DFT results

Formula; Symmetry; System; Method; Remark; Result
Si-centred dangling bond with O₂Si back-bonds near the interface of SiO2 grown on Si(110); -; 1.4 Å into the amorphous SiO2 from interface 1, total charge 0, reaction: Si-H + HF → Si-F + H2; HISS; "one path at one site in one model; the products have a lower arrangement; not checked against measurements"; "reverse barrier 2.25 eV; reaction energy (final less initial state) -0.59 eV"
InGaZnO4 (R3m) with Ti on 6.25% of the Zn sites (7.7×10²⁰ cm⁻³); -; crystal with Ga and Zn in separate layers, periodic array of neutral dopants, at the undoped r2SCAN lattice, no spin-orbit coupling; TASK on r2SCAN geometries; not checked against measurements; "mean energy of the third-lowest Ti d level in the conduction band (above the valence band edge) 5.33 eV; bottom of the third-lowest Ti d level in the conduction band (above the valence band edge) 5.12 eV; top of the third-lowest Ti d level in the conduction band (above the valence band edge) 5.52 eV; filling of the third-lowest Ti d level in the conduction band 0.0 %; share on Ti of the third-lowest Ti d level in the conduction band 54 %"
the gas-phase dissociation BCl2(StBu) → BCl2 + StBu; -; -; ωB97M-V//ωB97X-D3(BJ); not checked against measurements; bond dissociation energy at 0 K 4.47 eV
one oxygen atom introduced into the amorphous TiN structure; -; mean over cells, most stable site half filled in equilibrium with ideal triplet O2 gas; r2SCAN; "not checked against measurements; a most stable site has a host atom moved to another place, and a lower one may have been missed; a learned potential made the glass"; "log10 of the gas pressure in bar (25 °C) -157.3; log10 of the gas pressure in bar (100 °C) -123.8; log10 of the gas pressure in bar (400 °C) -64.5"
ZnO in the flat-layer P6_3/mmc-type hexagonal structure (planarity imposed), 8.33% of cation sites occupied by Ca; -; zero stress, one Zn44Ca4O48 special quasirandom structure (SQS); HSE06 on r2SCAN+rVV10 geometries; not checked against measurements; "highest filled level relative to the wurtzite phase's (aligned at the anions) 0.01 eV; lowest empty level relative to the wurtzite phase's (aligned at the anions) 0.05 eV"
cubic diamond (carbon); -; B_C–N_C pair, lowest formation energy configuration for each q; HSE06; -; "lowest principal value of the elastic dipole (positive if it expands the crystal) (charge 0) 2.7 eV; middle principal value of the elastic dipole (positive if it expands the crystal) (charge 0) 3.3 eV; highest principal value of the elastic dipole (positive if it expands the crystal) (charge 0) 3.3 eV"
SiHOC(CH3)(CHC(CH3)(O))(a) → SiOC(CH3)(CHC(CH3)(O))(a) + H(a) on molybdenum(321); -; -; RPBE//rev-vdW-DF2; not checked against measurements; reaction energy (each species adsorbed separately) -0.58 eV
Ba-doped polar orthorhombic HfO2 (Pca2₁) with Ba on 9.38% of cation sites and charge-compensating vacancies on 4.69% of O sites; -; zero stress, one Hf29Ba3O61 special quasirandom structure (SQS); PBEsol; "not checked against measurements; a more distorted form of the stress-free polar phase is lower"; "Hill bulk modulus 166 GPa; Hill shear modulus 86 GPa"
α-alumina; R-3c; Ga_Al, μ_tot(q = +1) = 1 μB, μ_tot(q = 0) = 0 μB; DD-r2SCAN; "from an extrapolated curve; such values missed their lab check"; "relaxation energy (charge +1, from the geometry of charge 0) 1.53 eV; Huang Rhys factor (charge +1, from the geometry of charge 0) 27"
solid Rh(cod)(C5H5); -; molecular crystal, space group P21/c, 4 formula units per primitive cell, hypothetical packing copied from the Co analogue; r2SCAN+rVV10//rev-vdW-DF2; the same calculation in rev-vdW-DF2 missed its lab check on differences between like compounds; "static sublimation energy (no vibrations) 109.2 kJ/mol; sublimation enthalpy at 298 K 103.7 kJ/mol"
Si-terminated IrSi(011) slab (axes b < a < c) carrying adsorbed SiCl2I2; -; -; r2SCAN+rVV10//rev-vdW-DF2; the same calculation in rev-vdW-DF2 missed its lab check on binding energies; "harmonic free energy of adsorption at 10 Pa (200 °C) 0.43 eV; harmonic free energy of adsorption at 10 Pa (300 °C) 0.69 eV; harmonic free energy of adsorption at 10 Pa (400 °C) 0.94 eV"
monoclinic HfO2(010) between W(110) electrodes; -; "O atom (bonded to 4 Hf at 2.10 to 2.35 Å; 3.9 Å into the monoclinic HfO2(010) from the electrode's outer plane) in a stack"; r2SCAN ΔSCF; "atoms' shifts narrowly missed their lab check; one small model of the interface; the oxide's binding energies are probably too high"; core-level O 1s binding energy (from the Fermi level, calibrated to one measured line) 531.20 eV
the gas-phase dissociation MoO2H2 → Mo(O)H2 + O; -; -; ωB97M-V//ωB97X-D3(BJ); "not checked against measurements; unsure, as CCSD(T) disagrees"; bond dissociation energy at 0 K 6.28 eV
gas-phase dissociative electron attachment e⁻ + Ir(EtCp)(C2H4) → Ir(C2H4) + EtCp⁻; -; -; ωB97M-V//ωB97X-D3(BJ); not checked against measurements; thermochemical threshold energy at 0 K 2.28 eV
an isolated pair of neutral Sc and Pt atoms; -; lowest electronic state found, the interaction energy over the bare nuclei's repulsion; scalar-relativistic r2SCAN; "not checked against measurements; lacks spin-orbit coupling, which matters here"; "screening function (1 Å apart) 0.00600; screening function (1.1 Å apart) 0.00400; screening function (1.2 Å apart) 0.00261; screening function (1.3 Å apart) 0.00164; screening function (1.4 Å apart) 0.000952; screening function (1.5 Å apart) 0.000468"
amorphous InGaZnO4; -; O atom (bonded to 3 In and 1 Ga at 2.04 to 2.17 Å), defect-free, quenched sample 6; HSE06 on r2SCAN geometries; "such values missed their lab check; a learned potential made the glass"; quadrupole coupling C_Q of ¹⁷O 2.16 MHz
thermal ALD, film: MoSi2, starting surface: tetragonal MoSi2(112), Si-terminated, pulse sequence: MoCl4, SiCl4, H2; -; doses: 10 Pa for 2 s then 100 Pa for 10 s then 100 Pa for 10 s, with 5 s purges; a mean-field microkinetic model on r2SCAN+rVV10//rev-vdW-DF2 (worse than guessing on published processes); "this model missed its lab check; some by-products' volatility is assumed; no growth of MoSi2; that may be false, as this functional puts deposition too far uphill; not yet steady"; "net Mo growth per cycle (300 °C) 0.015 atoms/nm²; net Si growth per cycle (300 °C) -0.011 atoms/nm²"
a-HfO2 functionalized with OH at 6.7 groups/nm²; -; "C atom (bonded to H and 2 C; one of 5 alike) of intact adsorbed benzaldehyde, surface coverage 0.84 nm⁻²"; HSE06 ΔSCF on r2SCAN+rVV10 geometries; "not checked against measurements; one small patch, and a learned potential made the glass; less sure, as electrons probably drifted into a level that the hole pulls down"; core-level C 1s binding-energy shift (relative to C bonded to H and 2 C in gaseous benzaldehyde, 1.38 and 1.40 Å from its heavy neighbours) -0.58 eV
CH3CH(CH3)CH2CH(CH3)CH3(ads) → CH3CH(CH3)CH2C(CH3)CH3(ads) + H(ads) on the Ru(10-11) surface; -; -; RPBE//rev-vdW-DF2; -; energy of the transition state relative to the gas-phase reactant 1.51 eV
unpassivated MgO(100) surface; -; etch step SOCl2(g) → Cl (on 1 Mg) + SOCl (on 2 Mg and 1 O) (SOCl2 breaking its S-Cl bond), in-plane cell area of 1.41 nm²; r2SCAN+rVV10; -; "zero-point correction to the activation barrier (from the adsorbed state) -0.01 eV; zero-point correction to the transition-state energy (relative to the separated reactants) 0.01 eV; zero-point correction to the adsorption energy before reaction 0.02 eV; zero-point correction to the reaction energy (from the separated reactants to the product) 0.03 eV"
reaction Ni(CO)4* → Ni(CO)3* + CO* on Al/Ni-terminated NiAl(110) precovered with 4.3 C2H5 per nm²; -; A = 0.94 nm²; optB88-vdW//rev-vdW-DF2; "the same calculation in rev-vdW-DF2 missed its lab check on clean surfaces' barriers; the layer rearranges into a higher form than its reference, and a lower one may exist"; "activation barrier from the adsorbed reactant 0.93 eV; energy of the transition state relative to the gas-phase reactant 0.62 eV"
dissociative attachment process e + ZrCl3I → I⁻ + ZrCl3 in the gas phase; -; -; CCSD(T)//ωB97X-D3(BJ); not checked against measurements; thermochemical threshold energy at 0 K 0.43 eV
layered hexagonal ZnO co-doped with 16.7 cat% Na and 16.7 cat% Al, held flat; -; zero stress, one Zn32Na8Al8O48 special quasirandom structure (SQS); PBEsol; not checked against measurements; "lattice constant a 3.464 Å; lattice constant c 4.353 Å"
CH3NCCH2 on the Ru/Si-terminated CsCl-type RuSi(110) surface; -; -; r2SCAN+rVV10//rev-vdW-DF2; the same calculation in rev-vdW-DF2 missed its lab check on binding energies; "harmonic free energy of adsorption at 10 Pa (200 °C) -0.57 eV; harmonic free energy of adsorption at 10 Pa (300 °C) -0.27 eV; harmonic free energy of adsorption at 10 Pa (400 °C) 0.03 eV"